crystal  space group  system  method  remark  result
SnZr3S8  P-3m1, trigonal  two-dimensional (2D) nanosheet, number of layers: 3  PBE+D3(BJ)  doubtful  density of states N(E) averaged over approximately EF ± 0.2 eV 0.078 states/eV per atom
1T-TaS2  P-3m1  sheet, 2 layers  r2SCAN+rVV10  -  density of states N(E) averaged over approximately EF ± 0.2 eV 0.470 states/eV per atom
TiTaC2  P4/mmm, tetragonal  -  DFT (PBEsol)  -  density of states N(E) averaged over approximately EF ± 0.2 eV 0.302 states/eV per atom; Fermi velocity averaged over the Fermi surface 6.784 10⁵ m/s
cobalt monoaluminide  -  film with its surfaces parallel to the (100) planes, roughly 8 angstroms thick, using the ordered phase's crystallographic axes, outermost aluminum atoms replaced by germanium  WC  -  density of states N(E) averaged over approximately EF ± 0.2 eV 0.998 states/eV per atom; spin polarization around the Fermi energy -30.18 %; largest local magnetic moment (spin contribution) 1.178 μB
CuAl  R-3m, rhombohedral  -  DFT (PBEsol)  -  density of states N(E) averaged over approximately EF ± 0.2 eV 0.337 states/eV per atom
ZrHf  P-6m2, hexagonal  (11-20) facet, t_film = 6.3 Å  DFT (PBEsol)  doubtful  density of states N(E) averaged over approximately EF ± 0.2 eV 1.103 states/eV per atom
InCuNi  P3m1, trigonal  (11-20) facet, t_film = 4.2 Å  DFT (PBE)  -  density of states N(E) averaged over approximately EF ± 0.2 eV 0.691 states/eV per atom
1T-PtSSe  -  two-dimensional (2D) nanosheet, number of layers: 5  DFT-LDA  -  density of states N(E) averaged over approximately EF ± 0.2 eV 0.156 states/eV per atom